At the PBE level, Sc2WB6 (#166) shows a net magnetic moment μ of 0.00 μB/atom. At the PBE level, Y2PtTe2 (#166) shows a net magnetic moment μ of 0.00 μB/atom. According to r²SCAN, Ni2HfSb (#194) has a net magnetic moment μ of 0.00 μB/atom. At the PBE level, ZrRuGa (P-62m) shows a net magnetic moment μ of 0.00 μB/atom. At the r²SCAN level, Na3NbO4 (I-42m) shows a net magnetic moment μ of 0.00 μB/atom. At the r2SCAN+rVV10 level, Zn2SiS4 (#31) shows a net magnetic moment μ of 0.00 μB/atom. According to PBE, Li2BaTiS4 (#121) has a net magnetic moment μ of 0.00 μB/atom. According to r²SCAN, Sc4Ru7Si6 (#229) has a net magnetic moment μ of 0.00 μB/atom. According to r²SCAN, EuMoO3N (#9) has a net magnetic moment μ of 1.00 μB/atom. According to r²SCAN, GdIr (#225) has a net magnetic moment μ of 3.49 μB/atom. At the r2SCAN+U level, NiMn2TiO6 (#146) shows a net magnetic moment μ of 0.60 μB/atom. According to PBE, Rh (#225) has a net magnetic moment μ of 0.00 μB/atom. At the r²SCAN level, GdCuAu (Pnma) shows a net magnetic moment μ of 2.49 μB/atom. At the r²SCAN level, SrFe2S3 (#6) shows a net magnetic moment μ of 0.00 μB/atom. At the r²SCAN level, RbSc(SO4)2 (#12) shows a net magnetic moment μ of 0.00 μB/atom. According to r2SCAN+D4, Bi2O2S (Amm2) has a net magnetic moment μ of 0.00 μB/atom. According to PBE, TiS2 (Pa-3) has a net magnetic moment μ of 0.00 μB/atom. At the r²SCAN level, VCrC2 (#194) shows a net magnetic moment μ of 0.00 μB/atom. According to r2SCAN+rVV10, Cs4MoO4(O2) (C2) has a net magnetic moment μ of 0.00 μB/atom. At the r2SCAN+rVV10 level, NaBaCl3 (#63) shows a net magnetic moment μ of 0.00 μB/atom. According to PBE, TmNi2Sn (#225) (remark: 4f moments left out) has a net magnetic moment μ of 0.00 μB/atom. According to r²SCAN, RbNaO2 (#194) has a net magnetic moment μ of 0.00 μB/atom. According to r²SCAN, Ni3InC (Pm-3m) has a net magnetic moment μ of 0.00 μB/atom. At the HSE06 level, TlMnF3 (#221) shows a net magnetic moment μ of 0.00 μB/atom. According to vdW-DF-cx, Pd3Te4 (#166) has a net magnetic moment μ of 0.00 μB/atom. According to r²SCAN, CrN (#11) has a net magnetic moment μ of 0.00 μB/atom. According to r2SCAN+U, ZnFeCrO4 (Imma) has a net magnetic moment μ of 0.29 μB/atom. At the r2SCAN+rVV10 level, KNbOI4 (#5) shows a net magnetic moment μ of 0.00 μB/atom. At the r2SCAN+rVV10 level, AgPS3 (#12) shows a net magnetic moment μ of 0.00 μB/atom. At the r2SCAN+rVV10 level, Cs2NaUBr6 (#225) (remark: the magnetic order is undecided) shows a net magnetic moment μ of 0.30 μB/atom. At the PBE level, Li2Ca (#191) shows a net magnetic moment μ of 0.00 μB/atom. At the r2SCAN+rVV10 level, delafossite AgCoO2 (#166) shows a net magnetic moment μ of 0.00 μB/atom.